At the SevenNet-0 (machine-learned potential) level, SnCuNa (P6_3/mmc) (remark: doubtful: it relaxed to a cell whose proportions differ from the given one's by over 8%) shows a bulk modulus B0 of 61 GPa.
At the PBE level, GeSb2S4 (I-4m2) (at 1 GPa) shows a relative volume change of -1.658 %.
According to PBEsol, a 2D form of ordered W0.5Mo0.5Te2 (+1.6% biaxial strain in its plane) has an average nearest-neighbor distance ⟨dNN⟩ of 2.716 Å, a geometric thickness (center to center of the outermost atoms) of 3.570 Å, a distance from tellurium to the closest atom in its first coordination shell of 2.715 Å and a maximum first-shell Te–neighbour separation r_max of 2.720 Å.
At the MACE-MPA-0+D3(BJ) (machine-learned potential) level, Ga4TeSeS2 (P3m1) shows a min. optical phonon freq. at Γ (imag. as negative) of 25.50 cm⁻¹.
At the PBE level, TiSiO4 (P2) (+1% biaxial strain in the (010) plane) shows a maximum first-shell Si–neighbour separation r_max of 1.638 Å and a strain component in the direction normal to (010) of -0.290 %.
At the PBEsol level, NiPtFe (P3m1) (-1% biaxial strain in the (0001) plane) shows a unit-cell edge length a of 2.614 Å, a unit cell dimension c of 6.289 Å, a density of 13.81 g cm⁻³, an average nearest-neighbor distance ⟨dNN⟩ of 2.504 Å, a distance from nickel to the closest atom in its first coordination shell of 2.449 Å and a maximum first-shell Ni–neighbour separation r_max of 2.662 Å.
At the SevenNet-l3i5+D3(BJ) (machine-learned potential) level, HfTiSi2N4O2 (P1) (remark: without LO-TO splitting) shows a top zone-centre optical mode of 956 cm⁻¹.
At the PET-MAD-S 1.6 (machine-learned potential) level, WTaN2 (Pmm2) (Pmm2 order with 17% unlike pairs) shows a ΔEf of -0.76 eV atom⁻¹.